Computed values

Within r2SCAN, ordered Ba1.5Sr0.5Si3 [Amm2] (remark: doubtful: the cell and its end members may not have kept one structure) is found to have an excess enthalpy over a mechanical mixture of Cmcm Sr2Si3 and Cmcm Ba2Si3 of 0.895 meV atom⁻¹.